a shorted capacitor of wurtzite Al0.67Sc0.33N (0001) between Mo(110) electrodes, 8 cation planes thick, ordered alloy with zigzag chains of the rarer cation, bcc Mo strained to fit the film, abrupt single-domain model, with Sc in place of all the outermost cations at its top interface
functional: LDA on r2SCAN+rVV10 geometries
remark: not checked against measurements; carriers spilled into the film in r2SCAN+rVV10, so barriers and fields reflect a pinned band edge, not the interface
shift in the average of the top and bottom electron barriers on switching the polarization from down to up: 0.88 eV

(001)-oriented polar orthorhombic Hf0.5Zr0.5O2 (space group Pca2_1) between short-circuited (110)-oriented molybdenum electrodes, 8 cation planes thick, ordered alloy, bcc Mo strained to fit the film, abrupt single-domain model, polarization counted from cubic fluorite, with Zn in place of all the outermost cations and 1 O removed for each outermost cation at its top interface
functional: LDA on r2SCAN+rVV10 geometries
remark: not checked against measurements
shift in the average of the top and bottom electron barriers on switching the polarization from down to up: -0.20 eV
ΔE (P_up state minus P_down state): -0.70 J/m^2

(001)-oriented polar orthorhombic HfO2 (space group Pca2_1) between short-circuited (110)-oriented molybdenum electrodes, 8 cation planes thick, bcc Mo strained to fit the film, abrupt single-domain model, polarization counted from cubic fluorite, with 1/2 O removed and 1/2 N added for each outermost cation at its top interface
functional: r2SCAN+rVV10
remark: not checked against measurements
shift in the average of the top and bottom electron barriers on switching the polarization from down to up: -0.56 eV
ΔE (P_up state minus P_down state): 0.04 J/m^2
top-electrode voltage at which both polarization states are equally stable (to first order): -0.04 V

a shorted capacitor of wurtzite Al0.67Sc0.33N (0001) between Ti-ended TiN(111) electrodes, 8 cation planes thick, ordered alloy with zigzag chains of the rarer cation, rock-salt TiN strained to fit the film, single domain, with Y in place of all the outermost cations at its top interface
functional: LDA on r2SCAN+rVV10 geometries
remark: not checked against measurements; the electrode is strained by up to 5.6%; an interface reacted; carriers spilled into the film in r2SCAN+rVV10, so barriers and fields reflect a pinned band edge, not the interface
shift in the average of the top and bottom electron barriers on switching the polarization from down to up: 0.24 eV

shorted capacitor of polar (Pca21) Hf0.5Zr0.5O2 (001) on Ti-ended TiN(111) and under Pd(111), 8 cation planes thick, ordered alloy, rock-salt TiN and fcc Pd strained to fit the film, abrupt single-domain model, polarization counted from cubic fluorite
functional: LDA on r2SCAN+rVV10 geometries
remark: not checked against measurements; the top electrode is strained by up to 5.4%
shift in the average of the top and bottom electron barriers on switching the polarization from down to up: 0.94 eV
ΔE (P_up state minus P_down state): -2.02 J/m^2

orthorhombic (Pca2_1) Hf0.5Zr0.5O2(001) ferroelectric capacitor with Ta-terminated TaN(111) electrodes at zero bias, 8 cation planes thick, ordered alloy, rock-salt TaN strained to fit the film, abrupt single-domain model, polarization counted from cubic fluorite, with 1 O added for each outermost cation at its top interface
functional: r2SCAN+rVV10
remark: not checked against measurements; an electrode reconstructed
shift in the average of the top and bottom electron barriers on switching the polarization from down to up: -0.48 eV
ΔE (P_up state minus P_down state): 0.31 J/m^2
top-electrode voltage at which both polarization states are equally stable (to first order): -0.27 V

orthorhombic (Pca2_1) Hf0.5Zr0.5O2(001) ferroelectric capacitor with Ti-terminated TiN(111) electrodes at zero bias, 8 cation planes thick, ordered alloy, rock-salt TiN strained to fit the film, abrupt single-domain model, polarization counted from cubic fluorite, with W in place of all the outermost cations and 1 O added for each outermost cation at its top interface
functional: PBEsol on r2SCAN+rVV10 geometries
remark: not checked against measurements; sensitive to spin
shift in the average of the top and bottom electron barriers on switching the polarization from down to up: 0.36 eV

a shorted capacitor of polar (Pca21) Hf0.5Zr0.5O2 (001) between Si-ended CoSi2(001) electrodes, 8 cation planes thick, ordered alloy, fluorite-type CoSi2 strained to fit the film, abrupt single-domain model, polarization counted from cubic fluorite, with 1 O removed for each outermost cation at its top interface
functional: LDA on r2SCAN+rVV10 geometries
remark: not checked against measurements; the electrode is strained by up to 5.1%; electrons in the film probably pin an interface's barrier
shift in the average of the top and bottom electron barriers on switching the polarization from down to up: -0.56 eV